Simulation summary

1. KCuZnTe2 (I-4m2): DFT-r2SCAN density 5.15 g/cm³, energy above competing phases 36 meV/atom, cohesive energy 2.78 eV/atom [experimental value: KCuZnTe2 (tetragonal, I4/mmm): density 5.172 g/cm³ (calculated from X-ray cell)]
2. Cu2GaAlSeS3 (P1): DFT-r2SCAN density 4.31 g/cm³, energy above competing phases 17 meV/atom, cohesive energy 3.99 eV/atom
3. PtIn7As8S32 (C2): r2SCAN+rVV10 density 3.62 g/cm³, energy above competing phases 121 meV/atom, cohesive energy 3.33 eV/atom
4. NbNiB3 (Cmcm): DFT-PBEsol density 7.02 g/cm³, energy above competing phases 25 meV/atom, states at Fermi level 0.56 per eV per atom
5. Sc2AgTe (Cmcm): DFT-r2SCAN density 5.82 g/cm³, energy above competing phases 74 meV/atom, cohesive energy 4.02 eV/atom, states at Fermi level 0.62 per eV per atom
6. Hf5Ga3 (P63/mcm): DFT-r2SCAN density 11.74 g/cm³, cohesive energy 5.55 eV/atom, states at Fermi level 0.667 per eV per atom
7. LaAg8Te6 (R-3): r2SCAN+rVV10 density 7.47 g/cm³, energy above competing phases 44 meV/atom, cohesive energy 3.32 eV/atom, states at Fermi level 0.35 per eV per atom
8. Sc2Cu17 (P63/mmc): DFT-r2SCAN density 7.95 g/cm³, energy above competing phases 37 meV/atom, cohesive energy 3.98 eV/atom, states at Fermi level 0.45 per eV per atom
9. dicopper antimonide (P4/nmm): DFT-r2SCAN density 8.53 g/cm³, energy above competing phases 31 meV/atom, cohesive energy 3.41 eV/atom, states at Fermi level 0.27 per eV per atom [experimental value: density 8.42 g/cm³ (cuprostibite, calculated from cell, natural mineral, X-ray)]
10. Gd4N2S3 (C2/m): DFT-r2SCAN density 6.34 g/cm³, energy above competing phases -30 meV/atom, cohesive energy 6.00 eV/atom
11. PbHo5Te5 (C2/m): r2SCAN+rVV10 density 8.15 g/cm³, energy above competing phases -11 meV/atom, states at Fermi level 0.21 per eV per atom
12. MgZn2S3 (Cmc21): r2SCAN+rVV10 density 3.41 g/cm³, energy above competing phases 27 meV/atom, cohesive energy 3.58 eV/atom
13. ScSbTe3 (Pnma): r2SCAN+rVV10 density 5.62 g/cm³, energy above competing phases 24 meV/atom, cohesive energy 3.67 eV/atom
14. HgGaSbTe (Pmm2): r2SCAN+rVV10 density 6.82 g/cm³, energy above competing phases 66 meV/atom, cohesive energy 2.41 eV/atom, states at Fermi level 0.03 per eV per atom
15. Ti2RuIr (Fm-3m): r2SCAN+rVV10 density 11.16 g/cm³, cohesive energy 6.89 eV/atom, states at Fermi level 0.941 per eV per atom
16. Ca24Co5InO36 (P-3): DFT-HSE06 density 3.97 g/cm³, energy above competing phases 80 meV/atom
17. La2Ir3Al5 (Ibam): DFT-r2SCAN density 8.60 g/cm³, energy above competing phases 32 meV/atom, cohesive energy 5.60 eV/atom, states at Fermi level 0.50 per eV per atom
18. Ag8In8Te7Se8I (C2): HSEsol density 5.88 g/cm³, energy above competing phases 51 meV/atom
19. YZn8Ti7F48 (R-3): DFT-r2SCAN density 3.67 g/cm³, energy above competing phases 25 meV/atom, cohesive energy 4.67 eV/atom, states at Fermi level 0.24 per eV per atom
20. Nb54F (P-4m2), ISPIN = 1: DFT-r2SCAN density 8.48 g/cm³, cohesive energy 6.36 eV/atom, states at Fermi level 1.326 per eV per atom
21. FePd2 (P-3m1): DFT-r2SCAN density 10.47 g/cm³, energy above competing phases 52 meV/atom, cohesive energy 4.40 eV/atom, states at Fermi level 0.64 per eV per atom
22. delafossite copper scandium oxide (R-3m): r2SCAN+rVV10 density 4.63 g/cm³, energy above competing phases 25 meV/atom, cohesive energy 6.13 eV/atom
23. InTa2Se2S2 (Imm2): DFT-r2SCAN density 7.17 g/cm³, energy above competing phases 10 meV/atom, cohesive energy 5.16 eV/atom, states at Fermi level 0.34 per eV per atom
24. Ti3RhC2 (P63/mmc): DFT-r2SCAN density 6.32 g/cm³, energy above competing phases 50 meV/atom, cohesive energy 6.68 eV/atom, states at Fermi level 0.31 per eV per atom